Simulation summary

orthorhombic AlAsBi3Ga3 [Pmm2]
functional: PBEsol
B_0: 47 GPa

trigonal AlGa2N3 [P3m1], +3% uniaxial strain along [0001]
functional: PBEsol
energy relative to the unstrained structure: 11.34 meV per atom
uniaxial stress (+ tensile, − compressive): 11.03 GPa

orthorhombic Cr2Ir6MoZn3 [Cmmm]
functional: optB86b-vdW
N(E) within ~0.4 eV of E_F: 0.634 states/eV per atom

orthorhombic MgRh2Y2 [Immm]
functional: MACE-MPA-0 (machine-learned potential)
remark: without LO-TO splitting
top zone-centre optical mode: 297 cm^-1

Cs2Rb2AuI3 [Cmmm]
functional: r²SCAN
electron band mass: 0.80 mₑ

trigonal GeSi2 [P-3m1], +3% biaxial strain in the (0001) plane
functional: HSE12
computed bandgap: 1.15 eV

orthorhombic Ir2MoTi3 [Cmmm], +1% biaxial strain in the (001) plane
functional: HSE06
softest optical mode frequency at q = 0 (negative if unstable): 115.7 cm^-1

trigonal Nb5S6Ta [P-31m]
functional: r²SCAN
D_calc: 7.458 g/cm³
mean distance to the closest neighbouring atom: 2.517 Å
lattice parameter a: 5.696 Å
length of lattice vector c: 6.640 Å
average distance from Nb to its 6 nearest neighbors: 2.524 Å
average distance from Ta to its 6 nearest neighbors: 2.511 Å

rhombohedral Cd2Pb3SeTe4 [R-3m]
functional: r²SCAN
ΔH_f: -0.50 eV atom⁻¹

LiZnSO4F [C2/c]
functional: r²SCAN
electron band mass: 0.53 mₑ

NiPt [R-3m]
functional: EAM (force field)
volume: 12.7 Å^3/atom

orthorhombic Ba2O4Pd [Cmmm]
functional: r²SCAN
remark: without LO-TO splitting
top zone-centre optical mode: 491 cm^-1

orthorhombic N4Nb2TiZr [Pmmm]
functional: PBEsol
volume: 10.5 Å^3/atom

tetragonal Nb5Sb2Ti [P-4m2]
functional: SG4
computed bandgap: 0.00 eV

SrMgC2O6 [R-3]
functional: r2SCAN+D3(BJ)
remark: without LO-TO splitting
top zone-centre optical mode: 1459 cm^-1

orthorhombic Ba2Br5 [Ibam], -1.5% biaxial strain in the (001) plane
functional: HSE12s
computed bandgap: 0.00 eV

triclinic Al2BiSbTi8 [P-1]
functional: AM05
remark: doubtful: it includes the strain energy of another functional's geometry
ΔH_f: -0.30 eV atom⁻¹

cubic BaO3Os, at 12 GPa
functional: PBEsol
softest optical mode frequency at q = 0 (negative if unstable): 133.1 cm^-1

BC8 Si, +1.5% biaxial strain in the (110) plane
functional: spline MEAM (force field)
remark: without LO-TO splitting
top zone-centre optical mode: 561 cm^-1
experiment: unstrained Si (diamond, Fd-3m): highest zone-centre phonon = 15.56 THz (Raman spectroscopy)

orthorhombic Al4N3P [Pmm2]
functional: r²SCAN
N(E) within ~0.2 eV of E_F: 0.053 states/eV per atom

orthorhombic As2In5PSb2 [Imm2], +2.4% shear strain between [100] and [001]
functional: PBEsol
energy relative to the unstrained structure: 1.726 meV per atom
shearing stress: 0.771 GPa

trigonal AsIn4P2Sb [P3m1]
functional: LDA
softest optical mode frequency at q = 0 (negative if unstable): 30.52 cm^-1

orthorhombic Mg4S2SeTe [Pmm2]
functional: optB88-vdW
remark: doubtful: it includes the strain energy of another functional's geometry
ΔH_f: -1.39 eV atom⁻¹

MgIn2Se3S [P1]
functional: LDA
ΔH_f: -0.79 eV atom⁻¹

Bi2O2Te [I4/mmm]
functional: HSE06
softest optical mode frequency at q = 0 (negative if unstable): 25.33 cm^-1

orthorhombic GeO4Pt [Cmmm]
functional: MACE-MPA-0 (machine-learned potential)
remark: without LO-TO splitting
top zone-centre optical mode: 682 cm^-1

monoclinic BiGaInP [Cc]
functional: MACE-MPA-0 (machine-learned potential)
softest optical mode frequency at q = 0 (negative if unstable): 44.03 cm^-1

monoclinic CsF5KRb3 [Cm]
functional: r²SCAN
remark: doubtful
directional harmonic mean hole mass ⟨1/m_h*⟩⁻¹: 6.589 mₑ

orthorhombic C4Hf2NbV [Pmmm]
functional: r²SCAN
lattice parameter a: 3.187 Å
lattice constant b: 4.471 Å
length of lattice vector c: 6.360 Å
D_calc: 10.06 g/cm³
mean distance to the closest neighbouring atom: 2.228 Å

Sb3GaAlN5 [R3m]
functional: HSE06
N(E) within ~0.2 eV of E_F: 0.205 states/eV per atom

CuAu-ordered AlGaN2
functional: TPSS
computed bandgap: 2.81 eV

rhombohedral Al4As5B [R3m]
functional: PBEsol
volume: 21.0 Å^3/atom